Computed values

Compound  Space group  System  Functional  Remark  Result
ordered ZrSnS₂.₅SeTe₀.₅  No. 156  superlattice period 2 + 2  rev-vdW-DF2  -  N(E) within ~0.4 eV of EF 0.223 states/eV per atom
LaAu₂Sn₂  No. 129  -  vdW-DF2  doubtful  N(E) within ~0.4 eV of EF 0.402 states/eV per atom
Pd2AgZn  P4/mmm  -  DFT (PBEsol)  -  N(E) within ~0.4 eV of EF 0.255 states/eV per atom
VZnGa₂  No. 119  -  MS2  -  N(E) within ~0.4 eV of EF 0.506 states/eV per atom
ScAlSb₂  No. 186  -  DFT (PBEsol)  -  N(E) within ~0.4 eV of EF 0.313 states/eV per atom
ordered Co₂Zr₀.₅Ti₀.₅Si₂  No. 59  superlattice period 2 + 2  DFT (PBEsol)  -  N(E) within ~0.4 eV of EF 0.604 states/eV per atom
Mg₄Ru₂CuAg  No. 123  superlattice period 2 + 2  HSE12s  -  N(E) within ~0.4 eV of EF 0.336 states/eV per atom
L12 TiRh₃  -  -  DFT (PBEsol)  -  N(E) within ~0.4 eV of EF 0.891 states/eV per atom
CoNi₃Se₄  No. 215  -  MGGAC  -  N(E) within ~0.4 eV of EF 0.653 states/eV per atom; spin polarization ratio near the Fermi energy 32.53 %; maximum atom-resolved spin moment 1.826 μ_B
Ca2Ir2In  Immm  -  SCAN  -  N(E) within ~0.4 eV of EF 0.471 states/eV per atom
LaMn₂  No. 227  -  DFT (LDA)  not the ground state  N(E) within ~0.4 eV of EF 1.414 states/eV per atom; spin polarization ratio near the Fermi energy 9.00 %; maximum atom-resolved spin moment 1.506 μ_B; MAE (positive for easy axis) 0.000 meV per atom; magnetocrystalline anisotropy energy density (positive for an easy axis) 0.000 MJ/m³; mL (most magnetic element) -0.008 μ_B
ordered Zr₀.₅Ti₀.₅Ir₃  No. 225  superlattice period 1 + 1  BEEF-vdW  -  N(E) within ~0.4 eV of EF 0.758 states/eV per atom